First-principles data

Formula & Space group & Case & Functional & Remark & Result \\
\hline
Ru2AlP & P4/mmm & - & vdW-DF2 & - & θ$_{D}$ from the mean sound velocity 421.5 K \\
BaAl3Si & I4mm & on the lattice of BaGa3Si & rev-vdW-DF2 & - & D(E) averaged from about 0.2 eV below to about 0.2 eV above E$_{F}$ 0.260 states/eV per atom \\
tetragonal NiAuAgIn & I$\bar{4}$m2 & - & r2SCAN+rVV10 & - & D(E) averaged from about 0.2 eV below to about 0.2 eV above E$_{F}$ 0.450 states/eV per atom; ⟨v$_{F}$⟩ 7.207 10⁵ m/s \\
cubic IrRhZnGa & F$\bar{4}$3m & biaxially strained by -1.5% in the (110) plane & MACE-MPA-0 (machine-learned potential) & without LO-TO splitting & highest Γ-point phonon frequency 216 cm⁻¹ \\
AlCl3 & R-3 & under 4.5 GPa pressure & HSE06+D3 & - & minimum optical phonon frequency ω$_{min}$ at the Γ point (imaginary modes negative) 132.2 cm⁻¹ \\
half-Heusler CuMgSb & F-43m & - & DFT-HSE06 & - & ΔE$_{f}$ -0.37 eV atom⁻¹ \\
rhombohedral ordered GaP$_{0.2}$As$_{0.6}$Sb$_{0.2}$ & R3m & - & DFT-PBEsol & - & volume per atom 23.3 Å³ per atom \\
HfCu3 & Pm-3m & - & AM05+SOC & - & D(E) averaged from about 0.2 eV below to about 0.2 eV above E$_{F}$ 1.024 states/eV per atom \\
CdAl4P4Se & R3m & - & r2SCAN+D4 & - & ΔE$_{f}$ -0.71 eV atom⁻¹ \\
NbVW2 & F-43m & - & SOGGA & - & D(E) averaged from about 0.2 eV below to about 0.2 eV above E$_{F}$ 0.773 states/eV per atom; ⟨v$_{F}$⟩ 5.973 10⁵ m/s; intraband plasma frequency ω$_{p}$ (isotropic average) 7.630 eV; orientation-averaged ρλ product 6.229 10⁻¹⁶ Ω m² \\
tetragonal TiWSi & I4mm & - & SevenNet-l3i5 (machine-learned potential) & - & volume per atom 14.7 Å³ per atom \\
hexagonal HfZr$_{2}$ & P6/mmm & biaxially strained by -1.5% in the (0001) plane, cell otherwise fixed & HSE03 & without LO-TO splitting & highest Γ-point phonon frequency 165 cm⁻¹ \\
monoclinic ordered MgAl$_{1.5}$Ga$_{0.5}$O$_{4}$ & Cm & - & DFT-r2SCAN & - & electron band mass 0.40 m_0 \\
rhombohedral PtCoO$_{2}$ & R$\bar{3}$m & biaxially strained by +2.4% in the (0001) plane, cell otherwise fixed & vdW-DF-cx & doubtful: the average over energy may be far from the value at the Fermi level itself, and can even change the other way & D(E) averaged from about 0.2 eV below to about 0.2 eV above E$_{F}$ 0.201 states/eV per atom \\
cubic Li$_{3}$SbS$_{4}$ (lithium thioantimonate) & P$\bar{4}$3m & - & DFT-PBEsol & without LO-TO splitting & highest Γ-point phonon frequency 399 cm⁻¹ \\
monoclinic Ca$_{2}$CuN$_{2}$ & C2/m & - & DFT-r2SCAN & - & ⟨d$_{NN}$⟩ (Cu site, 3-fold coordination) 1.938 Å \\